When the Si-Zr pair (Si(Hf)–Zr(Hf)) in HfO₂ [Pca2₁, No. 29] (charge -1, spin 1/2, about C1 symmetry, nucleus: O with 1 Si at 1.71 Å and 2 Hf at 2.11 to 2.23 Å, 1.71 Å from the atom with the most spin) is calculated with DD-PBE0 on HSE06 geometries (remark: the electron may be partly the host's own), the ¹⁷O isotropic hyperfine coupling constant is -52.4 MHz, the anisotropic part b of the ¹⁷O hyperfine interaction (A∥ = a_iso + 2b) is -7.71 MHz, the e²qQ/h for ¹⁷O is 3.26 MHz and the site spin magnetisation (Voronoi-cell integration) is 0.049 electrons.